[PBE0-D3(BJ)] gas-phase reaction AsEt → As + Et: As-C bond length to the leaving ligand in the reactant = 1.969 Å, cumulative Wiberg-Mayer bond order of the leaving ligand to the remaining fragment = 1.01, relaxed bond stiffness (inverse compliance) of the bond being cleaved = 229 N/m, net charge on the dissociating ligand in the undissociated reactant from Bader analysis = -0.25 e, bond snapping energy (electronic, unrelaxed fragments) = 263 kJ mol⁻¹
[PBE0-D3(BJ)] gas-phase reaction AsMe2(tBu) → AsMe2 + tBu: As-C bond length to the leaving ligand in the reactant = 2.005 Å, cumulative Wiberg-Mayer bond order of the leaving ligand to the remaining fragment = 0.89, relaxed bond stiffness (inverse compliance) of the bond being cleaved = 207 N/m, net charge on the dissociating ligand in the undissociated reactant from Bader analysis = -0.25 e, bond snapping energy (electronic, unrelaxed fragments) = 274 kJ mol⁻¹
[PBE0-D3(BJ)] the gas-phase reaction AsH2(nPr) → AsH2 + nPr: As-C bond length to the leaving ligand in the reactant = 1.973 Å, cumulative Wiberg-Mayer bond order of the leaving ligand to the remaining fragment = 0.99, relaxed bond stiffness (inverse compliance) of the bond being cleaved = 234 N/m, net charge on the dissociating ligand in the undissociated reactant from Bader analysis = -0.24 e, bond snapping energy (electronic, unrelaxed fragments) = 300 kJ mol⁻¹
[PBE0-D3(BJ)] gas-phase reaction As(iPr)Cl2 → AsCl2 + iPr: As-C bond length to the leaving ligand in the reactant = 1.977 Å, cumulative Wiberg-Mayer bond order of the leaving ligand to the remaining fragment = 0.92, relaxed bond stiffness (inverse compliance) of the bond being cleaved = 211 N/m, net charge on the dissociating ligand in the undissociated reactant from Bader analysis = -0.17 e, bond snapping energy (electronic, unrelaxed fragments) = 278 kJ mol⁻¹